We ran r2SCAN+rVV10 with HSE06 band edges on hexagonal CdSe(101̄0) deposited on rhombohedral Al₂O₃(0001) and found that its barrier height for holes going from CdSe to Al₂O₃ is 3.19 eV and its barrier height for electrons going from Al₂O₃ to CdSe is -3.54 eV.